DFT results

We ran PBEsol on Co4GeSi3 [R3, #146] (+0.5% strain applied along the [0001] axis) and found that its atomic volume is 11.0 Å³ per atom.